Simulation summary

According to LAK on r2SCAN geometries, an In atom (bonded to 5 O; to 4 O without the defect; 3.44 Å from the defect) at an O vacancy (charge +2; the missing O was bonded to 2 Ga and 2 Zn; nearest metals Ga at 2.1 Å, Zn at 2.2 Å, Zn at 2.3 Å, Ga at 2.3 Å and In at 3.4 Å) in amorphous InGaZnO4 quenched at 3 K/ps (remark: such values missed their lab check, which had only other elements; a learned potential made the glass) has a quadrupole coupling C_Q of ¹¹⁵In of -263 MHz.